formula, symmetry, system, theory, result
NaCl·2H₂O, P2₁/c, -, r2SCAN+rVV10, layer thickness between outermost nuclei 4.88 Å; layer strain when freed -2.6 %; layer spacing in the crystal 5.68 Å; shortest contact between layers 2.20 Å
copper gallium tin sulfide (CuGaSnS₄), I4̄, "(001) slab, terminated by half a layer of Ga, with 2 S beneath, from the bulk band edges", HSE06, electron affinity 4.95 eV
indium(III) nitride, -, "Zn_In defect, in equilibrium with the host's decomposition products", r2SCAN with HSE06 band edges, formation energy with Fermi level at valence band top (charge 0) 2.12 eV; formation energy with Fermi level at valence band top (charge -1) 2.21 eV
AgNi(SO4)2, R-3, "(10-14) surface, ending in O over O and O", r2SCAN, moment within spheres of topmost atoms (Ni) 1.16 μB
Ruddlesden-Popper distrontium titanate, -, "Sr_Ti + Ti_Sr antisite pair, charge: 0", r2SCAN, energy to exchange two nearby atoms 5.61 eV
ordered Ge₀.₁₂₅Si₀.₈₇₅, P4̄3m, V_Ge defect, r2SCAN with HSE06 band edges, emission width at 300 K (hole capture at charge -1) 0.21 eV
indium chromium fluoride (InCrF₃), C2/m, -, r2SCAN+U+rVV10, magnetic moment 0.00 μB/atom
In7Ga3, P-1, "(01-1) surface, ending in half a plane of Ga over In", r2SCAN, outer atoms move out from slab middle (Ga) -1.85 Å